{"compound": "WC-type NbN", "space_group": "P-6m2", "method": "PBE", "electronic density of states near the Fermi level (within about 0.2 eV) [states/eV per atom]": 0.114}
{"compound": "Co3Ni2Cu", "space_group": "P-3m1", "method": "PBE", "lattice parameter a [angstrom]": 2.494, "c-axis length [angstrom]": 12.28, "crystal density [g/cc]": 8.979, "average nearest-neighbor distance [angstrom]": 2.484}